First-principles data

F8 Mg1 Na12 Te3 (I-43m, cubic) by r²SCAN -> net spin moment 0.00 Bohr magnetons per atom
Au1 Na1 Si1 (Imm2, orthorhombic) by r²SCAN -> net spin moment 0.00 Bohr magnetons per atom
B4 Fe4 Zn1 (Immm, orthorhombic) by r²SCAN -> net spin moment 0.83 Bohr magnetons per atom
Au1 Bi1 Mg1 (F-43m, cubic) by r²SCAN -> net spin moment 0.00 Bohr magnetons per atom
SrTeO3 (P21/c) by r²SCAN -> net spin moment 0.00 Bohr magnetons per atom
Hf4TaN5 (R-3m) by r²SCAN -> net spin moment 0.00 Bohr magnetons per atom
cubic SrIrO3 by r²SCAN -> net spin moment 0.00 Bohr magnetons per atom
ordered Ba0.5Sr0.5Tl3 (P-6m2, hexagonal) by r²SCAN -> net spin moment 0.00 Bohr magnetons per atom
full-Heusler Ru2NbGa by r²SCAN+rVV10 -> net spin moment 0.00 Bohr magnetons per atom
Cl1 Sc1 Te1 (Cccm, orthorhombic) by r²SCAN+rVV10 -> net spin moment 0.00 Bohr magnetons per atom
Bi2 I1 Li1 Sr1 (P4/nmm, tetragonal) by r²SCAN+rVV10 -> net spin moment 0.00 Bohr magnetons per atom
Ag2 Ru1 Sc2 (I4/mmm, tetragonal) by GGA-PBEsol -> net spin moment 0.00 Bohr magnetons per atom
Ba1 Nb2 O6 Sr1 (P4/mmm, tetragonal) by r²SCAN -> net spin moment 0.00 Bohr magnetons per atom
O4 Rb2 Ti1 Zn1 (Pc, monoclinic) by r²SCAN -> net spin moment 0.00 Bohr magnetons per atom
PdCuAuZn (Pmmm) by GGA-PBEsol -> net spin moment 0.00 Bohr magnetons per atom
Br6 Pd1 Zn2 (C2, monoclinic) by r²SCAN+rVV10 -> net spin moment 0.00 Bohr magnetons per atom
NaMg2Pd2Pt (P4/mmm) by r²SCAN -> net spin moment 0.00 Bohr magnetons per atom
Ag1 Na5 Te3 (Imm2, orthorhombic) by GGA-PBEsol -> net spin moment 0.00 Bohr magnetons per atom
KLiTe (F-43m) by r²SCAN+rVV10 -> net spin moment 0.00 Bohr magnetons per atom
As1 O4 Tl1 (I-4, tetragonal) by HSE -> net spin moment 0.00 Bohr magnetons per atom
Th2Sc (I4/mmm) by GGA-PBEsol -> net spin moment 0.00 Bohr magnetons per atom
Hg2 Pt3 Tl1 (P6/mmm, hexagonal) by GGA-PBEsol -> net spin moment 0.00 Bohr magnetons per atom
Pb2 Sn1 Sr1 (P4/mmm, tetragonal) by GGA-PBEsol -> net spin moment 0.00 Bohr magnetons per atom
Na2GaAlSi2O8 (P-4) by r²SCAN -> net spin moment 0.00 Bohr magnetons per atom
Ag2 Se1 (P4/nmm, tetragonal) by HSE -> net spin moment 0.00 Bohr magnetons per atom
N3 Ta2 (C2/m, monoclinic) by r²SCAN -> net spin moment 0.00 Bohr magnetons per atom
As1 Ir1 Sn1 (Pmn21, orthorhombic) by LDA -> net spin moment 0.00 Bohr magnetons per atom
Be2 Ni3 Zn1 (P4/mmm, tetragonal) by r²SCAN -> net spin moment 0.00 Bohr magnetons per atom
Cd2 Na1 Rb1 Sb2 (P-3m1, trigonal) by r²SCAN+rVV10 -> net spin moment 0.00 Bohr magnetons per atom
S3 Ti1 (P21/m, monoclinic) by r²SCAN -> net spin moment 0.00 Bohr magnetons per atom
Cl1 Cr1 Se1 (F-43m, cubic) by r²SCAN+rVV10 -> net spin moment 0.00 Bohr magnetons per atom
La1 O6 Rb1 Ti2 (Amm2, orthorhombic) by r²SCAN -> net spin moment 0.00 Bohr magnetons per atom